calcium pyrophosphate (No. 12) by MACE-MPA-0+D3(BJ) (machine-learned potential) -> bulk modulus B 93 GPa
Sn2Mo6O (No. 164) by GGA-PBEsol -> bulk modulus B 230 GPa
KAg2InCl6 (R-3) by PET-OMAD-S+D3(BJ) (machine-learned potential) -> bulk modulus B 20 GPa
Pb2CaF6 (No. 71) by SevenNet-0 (machine-learned potential) -> bulk modulus B 64 GPa
Al5In2Sb7 (No. 160) by r²SCAN -> bulk modulus B 52 GPa
PbAg2SiS2Se2 (No. 5) by r²SCAN -> bulk modulus B 38 GPa
ordered Mg0.5Zn0.5ZrBi (No. 74) by PET-OMAD-S (machine-learned potential) -> bulk modulus B 58 GPa
YAu3B2 (P6/mmm) by PET-OMat-S (machine-learned potential) -> bulk modulus B 151 GPa